According to r2SCAN+SOC, In$_{2}$SnTi$_{12}$Tl [#187] has a density of states within about 0.4 eV of the Fermi level of 1.039 states/eV per atom.
According to DFT-PBE, Co$_{8}$Nb$_{2}$TaTi [#156] has a density of states within about 0.4 eV of the Fermi level of 1.480 states/eV per atom, a spin polarisation near the Fermi level of -9.96 % and a largest spin moment on one atom of 0.889 μB.
According to DFT-PBE, B$_{4}$Fe$_{7}$Ni [#38] (at 2.5 GPa) has a density of states within about 0.4 eV of the Fermi level of 0.757 states/eV per atom, a spin polarisation near the Fermi level of -17.30 % and a largest spin moment on one atom of 2.020 μB.
At the DFT (r2SCAN) level, Hf2Si4C5 [R-3m] (on the lattice of Ta2Si4C5) shows a density of states within about 0.4 eV of the Fermi level of 0.178 states/eV per atom.
At the DFT-PBE level, Hf3NbO8 [I-42m] (remark: doubtful) shows a density of states within about 0.4 eV of the Fermi level of 0.339 states/eV per atom.
According to DFT (r2SCAN), CN$_{2}$Ta$_{6}$ [#162] (P$\bar{3}$1m ordering, 33% unlike pairs) has a density of states within about 0.4 eV of the Fermi level of 0.292 states/eV per atom and an energy relative to the P312 order of 7.156 meV/atom.
According to DFT-PBE, Au$_{4}$Cu$_{3}$PdSn$_{4}$ [#12] has a density of states within about 0.4 eV of the Fermi level of 0.336 states/eV per atom.
At the optB88-vdW level, Hf$_{3}$MoN$_{6}$Ti$_{2}$ [#6] (-2.4% biaxial (010) strain at constant perpendicular cell length) shows a density of states within about 0.4 eV of the Fermi level of 0.373 states/eV per atom.
According to DFT (r2SCAN), ordered MnGa$_{0.6}$Al$_{0.4}$ [#12] (antiferromagnetic order between adjacent (010) planes) has a density of states within about 0.4 eV of the Fermi level of 0.518 states/eV per atom and a largest spin moment on one atom of 3.462 μB.
At the PBE+D3 level, Ga3B3N5Sb [P3m1] shows a density of states within about 0.4 eV of the Fermi level of 0.092 states/eV per atom.
At the AM05 level, C36 Laves phase Co$_{2}$Nb shows a density of states within about 0.4 eV of the Fermi level of 1.503 states/eV per atom.
At the r2SCAN+rVV10 level, ordered Ta$_{0.5}$Nb$_{0.5}$C [#6] (using the TaNbN$_{2}$ cell parameters) shows a density of states within about 0.4 eV of the Fermi level of 0.443 states/eV per atom.
At the r2SCAN+rVV10 level, ordered Mo$_{2}$Se$_{0.5}$S$_{0.5}$ [#156] shows a density of states within about 0.4 eV of the Fermi level of 0.772 states/eV per atom.
At the PBE+D3(BJ) level, ordered CaMg$_{1.75}$Zn$_{0.25}$ [#38] ((001) biaxial strain, ε = +2%) shows a density of states within about 0.4 eV of the Fermi level of 0.674 states/eV per atom.
According to DFT (LDA), ordered Hf$_{0.375}$Zr$_{0.625}$N [#187] (P$\bar{6}$m2 ordering, 38% unlike pairs) has a density of states within about 0.4 eV of the Fermi level of 0.248 states/eV per atom and an energy relative to the P3m1 order of -0.515 meV/atom.
At the DFT (r2SCAN) level, Al$_{3}$C$_{4}$Ta$_{2}$ [#194] (-1% axial strain in the [1$\bar{1}$00] direction) shows a density of states within about 0.4 eV of the Fermi level of 0.130 states/eV per atom, an energy relative to the unstrained cell of 1.327 meV/atom and a uniaxial stress, positive in tension of -3.686 GPa.
At the GFN1-xTB (tight binding) level, NbS$_{2}$Se$_{2}$W [#6] (-0.75% axial strain in the [010] direction) shows a density of states within about 0.4 eV of the Fermi level of 0.527 states/eV per atom.
According to DFT-PBE, C$_{2}$SiTa [#156] (+3% biaxial (0001) strain at constant perpendicular cell length) has a density of states within about 0.4 eV of the Fermi level of 0.288 states/eV per atom.
At the rev-vdW-DF2 level, C$_{4}$Cr$_{3}$NbTa$_{4}$ [#6] (shear strain of +3.6% between the [001] and [010] directions) shows a density of states within about 0.4 eV of the Fermi level of 0.569 states/eV per atom.
At the DFT (r2SCAN) level, Ge$_{2}$Ru [#64] shows a density of states within about 0.4 eV of the Fermi level of 0.552 states/eV per atom.
According to DFT-PBEsol, Al$_{2}$C$_{4}$Ti$_{3}$V$_{3}$ [#156] has a density of states within about 0.4 eV of the Fermi level of 0.380 states/eV per atom.
According to revPBE+D3(BJ), AlAs$_{3}$B$_{2}$ [#187] (at 1 GPa) has a density of states within about 0.4 eV of the Fermi level of 0.259 states/eV per atom.
At the vdW-DF2 level, N$_{6}$Nb$_{4}$TaZr [#12] ((100) biaxial strain, ε = -1%) shows a density of states within about 0.4 eV of the Fermi level of 0.326 states/eV per atom.
At the DFT-PBEsol level, CdMnSSe [#160] ((0001) biaxial strain, ε = -2%) shows a density of states within about 0.4 eV of the Fermi level of 0.246 states/eV per atom, a largest spin moment on one atom of 4.061 μB, an energy relative to the unstrained cell of 5.516 meV/atom and a mean in-plane stress, positive in tension of -2.119 GPa.
According to DFT (LDA), ordered SnSe$_{1.5}$Te$_{0.5}$ [#156] has a density of states within about 0.4 eV of the Fermi level of 0.473 states/eV per atom.
According to DFT-PBE, CSi$_{3}$Y$_{5}$ [#193] (+2.4% axial strain in the [1$\bar{1}$00] direction) (remark: doubtful: the average over energy may be far from the value at the Fermi level itself, and can even change the other way) has a density of states within about 0.4 eV of the Fermi level of 0.577 states/eV per atom.
At the PBE+D3(BJ) level, MoSSe$_{3}$Ti [#156] ((0001) biaxial strain, ε = -3%) shows a density of states within about 0.4 eV of the Fermi level of 0.342 states/eV per atom, an energy relative to the unstrained cell of 22.90 meV/atom and a mean in-plane stress, positive in tension of -6.049 GPa.
At the GFN1-xTB (tight binding) level, tungsten disulphide (WS$_{2}$) [#14] (under uniaxial strain of -3% in the [001] direction, other dimensions fixed) shows a density of states within about 0.4 eV of the Fermi level of 0.203 states/eV per atom, an energy relative to the unstrained cell of 9.878 meV/atom and a uniaxial stress, positive in tension of -6.801 GPa.
According to WC, NbSi$_{4}$Ti [#12] (using the ZrTiSi$_{4}$ cell parameters) has a density of states within about 0.4 eV of the Fermi level of 0.422 states/eV per atom.
At the PBE+D3(BJ) level, Se$_{4}$TaZr [#164] shows a density of states within about 0.4 eV of the Fermi level of 0.518 states/eV per atom.
At the DFT (LDA) level, tin (Sn) [#59] shows a density of states within about 0.4 eV of the Fermi level of 0.548 states/eV per atom.
At the DFT (r2SCAN) level, Al$_{8}$CuMo$_{2}$Ru [#25] shows a density of states within about 0.4 eV of the Fermi level of 0.437 states/eV per atom.